* Sm2Mn3Cu9P7 (P-6): r2SCAN ρ × λ (worst axis) 185 ×10⁻¹⁶ Ω m², degree of transport spin polarisation -6 %
* BaPt2Zn (#166): r2SCAN imaginary part of the interband dielectric function at 3 eV 9.1, imaginary part of the interband dielectric function at 5 eV 5.4
* PuBr3·6H2O (#13): r²SCAN+rVV10 shifted to the HSE06 gap index of refraction at 589 nm along a principal axis tilted 22° from a 1.61, refractive index nb at 589 nm 1.62, n (λ = 589 nm, E at 59° to c) 1.63
* InGaSeS (#164): r²SCAN+rVV10 K/μ 1.73, vl 3.41 km/s, transverse elastic wave velocity vt 1.95 km/s, average sound velocity 2.17 km/s, T_Debye 219 K, κL,min 0.47 W m-1 K-1
* Ti4IrS8 (#12): r2SCAN volume per atom 17.6 A^3/atom
* MnCo2NiN (#123): r2SCAN DOS at EF 0.57 per eV per atom
* MgZn (Cmcm): r2SCAN N_3d(EF) of Zn in states/(eV·Zn atom) 0.004
* Fe3NiSb4 (#10): r2SCAN D(EF) with spin-orbit interaction 0.53 per eV per atom
* Fe3Al2Si (#164): r2SCAN max. atomic-sphere spin moment ms 1.12 μB
* CsKPaF6 (P-31c): r2SCAN magnetic polarization J 0.052 T
* Hf6TiSb2 (#189), 121Sb nuclear gamma resonance (NGR) spectrum: r2SCAN δIS (Sb, rel. to InSb) 2.35 mm/s, Sb quadrupole interaction eQV_zz -0.64 mm/s, EFG tensor eigenvalue Vzz for Sb 1.47 ×10²¹ V/m², EFG asymmetry parameter η at the Sb site 0.00
* Tl2CuAuSe4 (#82): r²SCAN+rVV10 ρ × λ (worst axis) 915 ×10⁻¹⁶ Ω m²
* K2RuBr4Cl2 (#12), 99Ru nuclear gamma resonance (NGR) spectrum: r²SCAN+rVV10 Ru isomer shift relative to Ru metal -0.43 mm/s, Ru quadrupole interaction eQV_zz 1.33 mm/s, EFG tensor eigenvalue Vzz for Ru 17.1 ×10²¹ V/m², EFG asymmetry parameter η at the Ru site 0.02
* RhPd2 (#71): r2SCAN magnetic polarization J 0.62 T, spin polarization P at the Fermi energy -59 %
* Sr2Fe2Ge2N (#12): r2SCAN volume per atom 19.6 A^3/atom
* agmantinite (Ag2MnSnS4): r2SCAN average spin moment ms per Mn site including the moments it induces 5 μB
* MgTeO3 (Pnma): r2SCAN DOS effective mass md* of the conduction band 1.9 m₀, effective density of states for electrons at T = 300 K 6.8e+19 cm^-3, energy of the next conduction band above the lowest one 0.00 eV, effective hole mass 3.1 m₀, mdh* 7.9 m₀, effective density of states at the valence band edge at 300 K 5.6e+20 cm^-3
* Ca3Mg2Ni7 (#166): r2SCAN C11 145 GPa, C12 59.2 GPa, C13 54.6 GPa, C33 168 GPa, C44 30.6 GPa, C14 7.7 GPa
* WO3 (#113): HSE06 calculated minimum direct band gap 2.50 eV, calculated electronic band gap Eg with SOC included 2.43 eV, calculated smallest direct gap including spin–orbit coupling (SOC) 2.43 eV [experiment: WO3 (P21/c): smallest direct gap 3.5 eV (direct optical gap, photoelectrochemical), band gap 2.6 eV (bulk)]
* Ca4Mg3Au (P4/mmm): r2SCAN D(EF) with spin-orbit interaction 0.74 per eV per atom
* LaCu4In (F-43m): r2SCAN calculated minimum direct band gap 0.63 eV
* Y2NiCu3Al4 (#115): r2SCAN mean Bader basin volume V_Bader of Y 15.8 Å^3, mean Bader basin volume V_Bader of Ni 21.6 Å^3, mean Bader basin volume V_Bader of Cu 24.1 Å^3, mean Bader basin volume V_Bader of Al 10.8 Å^3
* WAlSi (#153): r2SCAN closest Al–Si contact distance 2.57 angstrom, closest W–Si contact distance 2.59 angstrom
* MnZrF6·5H2O (C2): r²SCAN+U+rVV10 ⟨q_Bader⟩(Mn) 1.64 e, ⟨q_Bader⟩(Zr) 2.89 e, ⟨q_Bader⟩(O) -1.28 e, ⟨q_Bader⟩(H) 0.65 e, ⟨q_Bader⟩(F) -0.77 e
* LiRu2O4 (#62), 99Ru nuclear gamma resonance (NGR) spectrum: r2SCAN average isomer shift relative to Ru metal -0.44 mm/s
* FePt5 (P4/mmm): r2SCAN absolute local spin moment on Fe including SOC 3.33 μB, total spin moment M_spin with spin–orbit coupling (SOC) 4.33 μB per formula unit
* LiO2 (#71): r2SCAN perceptual lightness L* 59, a* -1, CIELAB b* -2, chroma C* 2
* Mg3WN4 (#31): GW (G0W0 from r²SCAN) calculated minimum direct band gap 5.46 eV, Z_VBM 0.77, Z_CBM 0.82, calculated electronic band gap Eg with SOC included 5.18 eV, calculated smallest direct gap including spin–orbit coupling (SOC) 5.39 eV
* Ru2CrAl (#123): r2SCAN (remark: metallic, and in good metals electrons carry most of the heat) K/μ 1.63, vl 6.92 km/s, transverse elastic wave velocity vt 4.02 km/s, average sound velocity 4.46 km/s, T_Debye 564 K, κL,min 1.5 W m-1 K-1
* Mn3Ga2Br8 (#12): r²SCAN+U+rVV10 shifted to the HSE06 gap absorption threshold for vertical transitions at α = 1 μm⁻¹ 4.00 eV, calculated excess of the optical onset over the energy gap 0.16 eV, absorption threshold for vertical transitions at α = 10 μm⁻¹ 4.26 eV, direct absorption coefficient at 589 nm 0.00 per μm, ideal PCE at 0.5 μm absorber thickness (direct transitions only) 0.0 %
* ScHf3Ni12 (#123): r2SCAN wavelength of the reflectance dip 460 nm, reflectivity at the bottom of the spectral dip 58 %
* C4H6N6O6 (#2): r²SCAN+rVV10 ⟨q_Bader⟩(C) 0.75 e, ⟨q_Bader⟩(H) 0.61 e, ⟨q_Bader⟩(O) -0.74 e, ⟨q_Bader⟩(N) -0.38 e